DFT results

crystal & space group & functional & result \\
\hline
Hf1 O3 Zr2 & P$\bar{6}$2m & DFT-r2SCAN & V/N 12.7 A^3/atom \\
S2 V1 & I$\bar{4}$2d & DFT-r2SCAN & ρ$_{calc}$ 2.64 g cm⁻³; signed distance to the hull of all other phases (positive above) 250 meV/atom; cohesive energy (E$_{coh}$) 4.33 eV atom⁻¹ \\